[r2SCAN] Ba2CaB2Te2Se4 in P-1, No. 2: harmonic mean of the directional hole effective masses = 1.029 mₑ, G_VRH = 12.21 GPa, Hill Young's modulus E_H = 31.81 GPa, VRH Poisson's ratio = 0.303, polycrystalline longitudinal elastic wave velocity v_l = 3.118 km s⁻¹
[r2SCAN] CdBe6S7 in R3m, No. 160: harmonic mean of the directional hole effective masses = 0.748 mₑ
[r2SCAN] SrPbCdO2Br2 in Cm, No. 8 (remark: doubtful): harmonic mean of the directional hole effective masses = 1.859 mₑ
[r2SCAN] CdAl4As4S in R3m, No. 160: harmonic mean of the directional hole effective masses = 0.327 mₑ
[r2SCAN] GeHfO3 in R3m, No. 160: harmonic mean of the directional hole effective masses = 1.521 mₑ
[PBEsol] NaInHfF6 in P312, No. 149: harmonic mean of the directional hole effective masses = 1.613 mₑ, G_VRH = 7.66 GPa, Hill Young's modulus E_H = 20.60 GPa, elastic stiffness c11 = 41.91 GPa, elastic stiffness c12 = 26.08 GPa
[r2SCAN+D3(BJ)] Ca2Zn2SeS3 in C2, No. 5: harmonic mean of the directional hole effective masses = 0.745 mₑ
[LMBJ] SiTeS in I2_12_12_1, No. 24: harmonic mean of the directional hole effective masses = 0.871 mₑ